At the CCSD(T)//ωB97X-D3(BJ) level, H atom loss from gaseous AlH(OSiH$_3$) to form Al(OSiH$_3$) (remark: not checked against measurements) shows a bond dissociation energy D_0 of 1.41 eV.
According to CCSD(T)//ωB97X-D3(BJ), F atom loss from gaseous TiF$_2$Cl$_2$ to form TiFCl$_2$ (remark: not checked against measurements; some of this molecule's thresholds have a large triples correction) has a bond dissociation energy D_0 of 5.60 eV.
At the B2GP-PLYP-D3(BJ)//ωB97X-D3(BJ) level, the gas-phase dissociation Al(AsH3) → Al + AsH3 (remark: not checked against measurements) shows a bond dissociation energy D_0 of 0.24 eV.
At the r²SCAN-D4//ωB97X-D3(BJ) level, the gas-phase dissociation CoCl2(SMe2) → CoCl2 + Me2S (remark: not checked against measurements) shows a bond dissociation energy D_0 of 1.08 eV.
At the CCSD(T)//ωB97X-D3(BJ) level, Br atom loss from gaseous MoClBr$_3$ to form MoClBr$_2$ (remark: not checked against measurements; some of this molecule's thresholds have a large triples correction) shows a bond dissociation energy D_0 of 2.79 eV.
At the r²SCAN-D4//ωB97X-D3(BJ) level, F atom loss from gaseous C$_2$F$_5$CH$_2$OH to form CF$_3$CFCH$_2$OH (parent molecule: 2,2,3,3,3-pentafluoro-1-propanol) (remark: not checked against measurements) shows a bond dissociation energy D_0 of 4.88 eV.
According to r²SCAN-D4//ωB97X-D3(BJ), the gas-phase dissociation GeMe3(NEtMe) → GeMe2(NEtMe) + CH3 (remark: not checked against measurements) has a bond dissociation energy D_0 of 2.95 eV.
At the PBE0-D3(BJ)//ωB97X-D3(BJ) level, the gas-phase dissociation TeH(tBu) → Te(tBu) + H (remark: not checked against measurements) shows a bond dissociation energy D_0 of 2.66 eV.
At the CCSD(T)//ωB97X-D3(BJ) level, the removal of one chlorine atom from an isolated AlCl(NH₂)₂ molecule to leave Al(NH₂)₂ (remark: not checked against measurements) shows a bond dissociation energy D_0 of 5.24 eV.
According to B2GP-PLYP-D3(BJ)//ωB97X-D3(BJ), the gas-phase dissociation AlF3 → AlF2 + F (remark: not checked against measurements) has a bond dissociation energy D_0 of 6.59 eV.
According to r²SCAN-D4//ωB97X-D3(BJ), the gas-phase dissociation C2F5CN → CF2CN + CF3 (parent molecule: pentafluoropropionitrile) (remark: not checked against measurements) has a bond dissociation energy D_0 of 3.26 eV.
At the ωB97M-V//ωB97X-D3(BJ) level, the gas-phase dissociation IrOF2 → IrF2 + O (remark: not checked against measurements; unsure, as CCSD(T) disagrees; includes a large, rough spin-orbit shift) shows a bond dissociation energy D_0 of 3.85 eV.
At the PBE0-D3(BJ)//ωB97X-D3(BJ) level, the gas-phase dissociation HiPr-amd → CH3CHNHC(CH3)NCH(CH3)2 + CH3 (parent molecule: N,N'-diisopropylacetamidine) (remark: not checked against measurements) shows a bond dissociation energy D_0 of 3.32 eV.
According to ωB97M-V//ωB97X-D3(BJ), Cl atom loss from gaseous Ta(SiCl$_3$)Cl$_4$ to form Ta(SiCl$_3$)Cl$_3$ (remark: not checked against measurements) has a bond dissociation energy D_0 of 3.69 eV.
At the ωB97M-V//ωB97X-D3(BJ) level, the gas-phase dissociation TaO(NH2)2 → Ta(NH2)2 + O (remark: not checked against measurements) shows a bond dissociation energy D_0 of 8.09 eV.
At the ωB97M-V//ωB97X-D3(BJ) level, the gas-phase dissociation SnH2Ph → SnH2 + Ph (remark: not checked against measurements) shows a bond dissociation energy D_0 of 2.16 eV.